Simulation summary

When the (0001) surface of ScInO3 in R-3 (19.4 Å film) is calculated with DFT-PBE, the ionization potential is 6.08 eV.